AlRu [Pm-3m], randomly placed Rh atoms on Ru sites, 25.0 per 100 lattice sites, or 50% of the Ru sites by GGA-PBEsol -> shortest Rh–Rh distance 2.93 angstrom, minimum Rh–Ru nearest-neighbor distance 2.94 angstrom, minimum Rh–Al nearest-neighbor distance 2.55 angstrom, shortest Ru–Ru distance 2.96 angstrom, minimum Ru–Al nearest-neighbor distance 2.53 angstrom, shortest Al–Al distance 2.87 angstrom
Rh50Ti50 with an amorphous structure, melt-quenched by GGA-PBEsol (remark: a learned potential made the glass) -> shortest Rh–Rh distance 2.52 angstrom, shortest Rh–Ti nearest-neighbor distance 2.32 angstrom, shortest Ti–Ti distance 2.62 angstrom